Simulation summary

When Al1 B1 N2 (Pmn2_1) ((100)-plane biaxial strain: +3%) is calculated with DD-RSH-CAM, the theoretical smallest direct gap is 6.783 eV.
We ran DFT (PBEsol) on LaAsO4 (I41/amd) and found that its theoretical smallest direct gap is 4.072 eV.